Simulation summary

According to r2SCAN on HSE06 geometries, a P-on-N substitution paired with an As-on-N substitution (P_N–As_N) in wurtzite gallium nitride in P6_3mc (charge +1, spin 1/2, about C1 symmetry, nucleus: As with 4 Ga at 2.29 to 2.35 Å, part of the defect and with the most spin) has a quadrupole coupling eQVzz/h of ⁷⁵As of 153 MHz and a net spin on the atom (in its Voronoi cell) of 0.283 electrons.

At the DD-PBE0 on HSE06 geometries level, a Ga-site vacancy paired with an As-on-Ga antisite (V_Ga–As_Ga) in zinc-blende gallium arsenide (charge 0, spin 1/2, about C1 symmetry, nucleus: As with 4 Ga at 2.46 to 2.48 Å, 4.06 Å from the atom with the most spin) (remark: probably depends on the cell's size) shows a quadrupole coupling eQVzz/h of ⁷⁵As of 20.2 MHz and a net spin on the atom (in its Voronoi cell) of 0.041 electrons.

At the r2SCAN on HSE06 geometries level, an As-on-Ga substitution (As_Ga) in zinc-blende gallium phosphide in F-43m (charge -1, spin 1/2, about C3v symmetry, nucleus: As with 3 P at 2.40 to 2.42 Å, part of the defect and with the most spin) shows a quadrupole coupling eQVzz/h of ⁷⁵As of -205 MHz and a net spin on the atom (in its Voronoi cell) of 0.300 electrons.

At the PBEsol on HSE06 geometries level, As on Si's site next to vanadium (V, which isn't a vacancy) on Si's site in 4H-SiC in P63mc (4H polytype, charge +1, spin 1/2, on the hexagonal site of Si and the quasi-cubic site of Si, about Cs symmetry, nucleus: As with 4 C at 1.91 to 1.93 Å, part of the defect, 3.17 Å from the atom with the most spin) shows a quadrupole coupling eQVzz/h of ⁷⁵As of -10.6 MHz and a net spin on the atom (in its Voronoi cell) of 0.021 electrons.